Computed values

Compound & Symmetry & Case & Method & Remark & Result \\
\hline
HfNiBi & F-43m & +3% biaxial strain in the (110) plane, other dimensions held & DFT-PBEsol & without LO-TO splitting & top optical phonon 174 cm-1 \\
tetragonal Ca$_{2}$Pd & I4/mcm & - & PET-OMat-S (machine-learned potential) & - & energy of formation -0.52 eV/atom \\
rhombohedral AuRhO$_{2}$ & R-3m & - & DFT-PBEsol & - & elastic constant C33 380.0 GPa; elastic constant C44 32.10 GPa; Poisson's ratio (Hill average) 0.382; longitudinal speed of sound in a polycrystal 4.848 km/s; transverse speed of sound in a polycrystal 2.117 km/s; elastic Debye temperature 306.7 K \\
monoclinic W$_{10}$AgAu & C2/m & - & DFT-r2SCAN & - & lowest optical phonon at the zone centre (negative if imaginary) 41.66 cm⁻¹ \\